First-principles data

Li₄ZrCO₆ (C2) by r²SCAN+rVV10 -> volume 10.7 Å³/atom
ordered PtSi₀.₂₅Ge₀.₇₅ (Pm), (001)-plane biaxial strain: +1% by optB88-vdW -> electronic density of states near the Fermi level (within about 0.2 eV) 0.272 states/eV per atom, ΔE vs. the undeformed cell 1.996 meV atom⁻¹, mean in-plane stress (negative in compression) 1.803 GPa